Task: estimate the rev-vdW-DF2 result for C diffusion along the coincidence interface of Mo(110) with two sheets of graphene (matched at 16:22 surface cells, rotated by 6.2°, graphene strained by -0.1% and -2.6%) (remark: the same calculation in r2SCAN missed its lab check; an idealized interface; some host atoms leave their sites in the lowest form).
Answer: energy of the interstitial C above the most stable state of C there 0.00 eV